DFT results

| compound | space group | theory | bulk modulus B0 [GPa] | experimental value |
|---|---|---|---|---|
| ZrTi5N5 | #8 | DFT (r2SCAN) | 236 | - |
| Pd15Se2 | #65 | DFT (r2SCAN) | 161 | - |
| HfTe4 | #125 | r2SCAN+rVV10 | 36 | - |
| ordered Ta0.8Nb0.2Re | #6 | DFT (r2SCAN) | 286 | - |
| FeCo2Rh9 | #164 | DFT (r2SCAN) | 250 | - |
| Na2Sn(OH)6 | #148 | DFT (r2SCAN) | 32 | - |
| TaReO6 | #4 | DFT (r2SCAN) | 43 | - |
| rutile GeO2 | P42/mnm | DFT (r2SCAN) | 252 | bulk modulus 265 GPa (rutile) |
| Mg2Cr3N5 | Cmc21 | DFT (r2SCAN) | 163 | - |
| PaIrSn | #216 | DFT (r2SCAN) | 148 | - |
| In2GaAlAs4 | #82 | DFT (r2SCAN) | 66 | - |
| Zr3Co4Si4 | I4/mmm | DFT (r2SCAN) | 186 | - |